Computed values

| formula | space group | functional | surface energy [J/m2] |
|---|---|---|---|
| Co2CuGe2(0 0 1) slab | Pmma | DFT (r2SCAN) | 1.6 |